{"compound": "low-cristobalite SiO2(101) (single-silanol coverage: 4.9 nm⁻²)", "system": "band of the rock of CH3 bonded to Si (mixed with the antisymmetric Si-C stretch of CH3 bonded to Si; the 2nd highest in wavenumber of 3 such; 2 modes per cell) at the reacting site before the step O-SiMe3* + SiH2Cl2 → O-SiH2Cl* + SiMe3Cl (earlier: SiMe3(NMe2) binds at O-H and loses NMe2 as HNMe2), 1.6 nm² per periodic cell", "method": "rev-vdW-DF2", "remark": "not checked against measurements", "integrated IR absorption intensity per cell, polarised along the surface normal [km/mol]": 0.2}
{"compound": "β-Si3N4(0001) surface terminated with 6.0 NH2 and 6.0 NH per nm²", "system": "band of the antisymmetric C-H stretch of CH3 bonded to O (4 modes per cell) at the reacting site after the step N-H* + SiPh(OMe)3 → N-SiPh(OMe)2* + MeOH, 1.5 nm² per periodic cell", "method": "r2SCAN+rVV10", "remark": "not checked against measurements; the product may have lower forms", "integrated IR absorption intensity per cell, polarised along the surface normal [km/mol]": 14}
{"compound": "clean silicon (100) surface with p(2×2) dimer buckling", "system": "band of the antisymmetric N-C stretch of CH3 bonded to N (the highest in wavenumber of 3 such; one mode per cell) at the reacting site after the step HfCp(NMe2)3 → Hf(C5H5)(NMe2)2* + NMe2*, 1.2 nm² per periodic cell", "method": "rev-vdW-DF2", "remark": "not checked against measurements; the product may have lower forms", "integrated IR absorption intensity per cell, polarised along the surface normal [km/mol]": 2.3}
{"compound": "pristine Mo(110)", "system": "band of the symmetric C-H stretch of CH2 bonded to C and three Mo (one mode per cell) at the reacting site before the step Et* → CH2=CH2* + H* (earlier: Et is adsorbed alone), 1.1 nm² per periodic cell", "method": "r2SCAN+rVV10", "remark": "not checked against measurements", "integrated IR absorption intensity per cell, polarised along the surface normal [km/mol]": 0.0}
{"compound": "amorphous InGaZnO4 with 6.9 OH per nm²", "system": "band of the bend of OH bonded to two Zn (mixed with the bend of OH bonded to Ga; the higher in wavenumber of 2 such; one mode per cell) at the reacting site before the step O-H* + O-SiH3* → (O)2SiH2* + H2 (earlier: SiH3(NiPr2) binds at O-H and loses NiPr2 as HNiPr2), 1.2 nm² cell", "method": "r2SCAN+rVV10", "remark": "not checked against measurements; one small patch, and a learned potential made the glass", "integrated IR absorption intensity per cell, polarised along the surface normal [km/mol]": 5.3}
{"compound": "hydroxylated m-HfO2(-111) surface (OH coverage: 2.3 nm⁻² terminal, 2.3 nm⁻² bridging)", "system": "band of the bend of OH bonded to Hf (one mode per cell) at the reacting site before the step O-H* + MoF6 → O-MoF5* + HF, 1.3 nm² per periodic cell", "method": "GGA-PBEsol", "remark": "not checked against measurements; other bonds also changed, which the equation doesn't show", "integrated IR absorption intensity per cell, polarised along the surface normal [km/mol]": 19}
{"compound": "(0001)-oriented α-Al2O3 with a hydroxylated surface (15.3 bridging OH sites/nm²)", "system": "band of the Al-O stretch of OH bonded to two Al and Hf (one mode per cell) at the reacting site after the step O-H* + HfI4 → O-HfI3* + HI, 1.4 nm² per periodic cell", "method": "r2SCAN+rVV10", "remark": "not checked against measurements; the product may have lower forms; less sure, as it couples to atoms that were held", "integrated IR absorption intensity per cell, polarised along the surface normal [km/mol]": 35}